Computed values

* AuScSi (P$\bar{6}$2m): DFT (r2SCAN) E$_{form}$ -0.80 eV/atom
* K$_5$SbO$_5$ (C2): DFT (r2SCAN) E$_{form}$ -1.57 eV/atom
* Tl2GaCrO6 (C2/m): DFT (r2SCAN) E$_{form}$ -1.48 eV/atom
* Rh$_5$MnNb$_2$ (Pbam): DFT (r2SCAN) E$_{form}$ -0.54 eV/atom
* VLiF$_6$ (C2/m): DFT (r2SCAN) E$_{form}$ -3.04 eV/atom
* RuBiSrO$_6$ (P$\bar{3}$1c): DFT (r2SCAN) E$_{form}$ -1.57 eV/atom
* O$_2$PbF$_5$ (P$\bar{1}$): r²SCAN+rVV10 E$_{form}$ -1.35 eV/atom
* CdAgCl$_4$ (P2$_1$/c): r²SCAN+rVV10 E$_{form}$ -0.98 eV/atom
* NdCo9Ga4 (I4/mcm): DFT (r2SCAN) E$_{form}$ -0.17 eV/atom
* Mg$_4$CsSb$_3$ (P4/mmm): r²SCAN+rVV10 E$_{form}$ -0.63 eV/atom
* Ti6AuSb (Pm-3): DFT (r2SCAN) E$_{form}$ -0.41 eV/atom
* C$_{12}$H$_{16}$N$_6$O$_2$ (C2/c): r²SCAN+rVV10 E$_{form}$ -0.19 eV/atom